Simulation summary

crystal  functional  remark  thermochemical threshold energy at 0 K [eV]
gas-phase dissociative electron attachment e⁻ + Hf(MeCp)2Me → Hf(MeCp)Me + MeCp⁻  PBE0-D3(BJ)//ωB97X-D3(BJ)  not checked against measurements  3.12